crystal, system, theory, remark, monolayer 2D elastic constant C11 [N/m], monolayer 2D elastic constant C12 [N/m]
parallel bilayer of MoSi2N4 sliding from AbBcBbA BcCaCcB to AbBcBbA CaAbAaC stacking, "strain: -4% biaxial, stacking order: bottom → top, anions: uppercase", LDA, not checked against measurements, 695.7, 244.5